First-principles data

Formula & Space group & Case & Method & Result \\
\hline
In3Al2BAs6 & P3m1 & - & PBEsol & enthalpy of formation -0.07 eV per atom \\
Ca2GaIrO6 & C2/m & biaxially strained by +0.75% in the (010) plane & HSE06 & net magnetization 0.20 μB/atom \\
CdI6Mg2 & C2/m & - & r2SCAN+D3(BJ) & enthalpy of formation -1.29 eV per atom \\
Hg2S5SeZn4 & P3m1 & - & PBEsol & enthalpy of formation -0.55 eV per atom \\
CaK2Se4Sn & P2/m & - & r²SCAN & cell volume per atom 28.8 Å³/atom \\
VSn3S3Se5 & Pm & - & TASK & density of electronic states g(E) within roughly 0.4 eV on either side of the Fermi level 0.202 states/eV per atom; electron spin polarization in an energy window around E_F 82.96 %; maximum local spin moment 1.524 μ_B \\
Au2Sb3 & P63/mmc & - & HISS & calculated bandgap energy 0.00 eV \\
paramontroseite VO2 & Pnma & +2% uniaxial strain along [001] & r²SCAN & net magnetization 0.33 μB/atom \\